MACE-MPA-0 (machine-learned potential) predicts that CdInGaGeN4 (I-4) (-3% uniaxial strain along [100]) has a V/N of 14 A^3/atom.
r2SCAN gives Y3Te2Se2 (C2/m) an average distance from the Y site to its 6 nearest neighbors of 2.968 Å.
PBEsol predicts that Ag4Zn2TiGeS8 (C2) has a CBM effective mass of 0.28 m₀.
r²SCAN+rVV10 gives carbon diselenide (Cmce) a strong-absorption edge at α = 10 × 10⁴ cm⁻¹ of 2.515 eV, a reflectance at 589 nm of 25.58 %, a n(589 nm) of 3.046, a k at 589 nm of 0.002, a n(193 nm) of 1.355 and a k at 193 nm of 0.517.
HSE06 gives B2 CoGa (Pm-3m) (at 10 GPa) a DOS within ~0.2 eV of E_F of 0.256 states/eV per atom and an average v_F of 3.959 10⁵ m/s.
r2SCAN predicts that NiMoF6 (R-3) has a net spin moment of 0.0 Bohr magnetons per atom.
TM gives Y6Ga2O (Fm-3m) a calculated E_gap of 0.0 eV.
r²SCAN+rVV10 predicts that V2MoTiN4 (P-6m2) has a DOS within ~0.2 eV of E_F of 0.556 states/eV per atom.
HSE06 gives AuScTe2 (I-42d) a V/N of 33 A^3/atom.
HISS predicts that neptunium(III) bromide (P63/m) has a largest on-site spin moment of 3.853 Bohr magnetons.
MACE-MPA-0 (machine-learned potential) gives PtI2Br (C2/c) ((001) in-plane biaxial strain of +1%) a strain energy per atom of 0.219 meV atom⁻¹ and a mean biaxial stress (tension positive) of 0.099 GPa.
r2SCAN gives Zr6W (R-3) a DOS within ~0.2 eV of E_F of 1.195 states/eV per atom.